First-principles data

When tetragonal CaLa$_4$N$_4$ in I4/m is calculated with r2SCAN, the interband ε$_2$ at 3 eV is 7.0 and the interband ε$_2$ at 5 eV is 6.0. We ran r2SCAN on Ni3ZnB in P63/mmc and found that its interband ε$_2$ at 0.5 eV is 74, its interband ε$_2$ at 0.75 eV is 60, its interband ε$_2$ at 1 eV is 45, its interband ε$_2$ at 1.25 eV is 31, its interband ε$_2$ at 1.5 eV is 18 and its interband ε$_2$ at 2 eV is 10.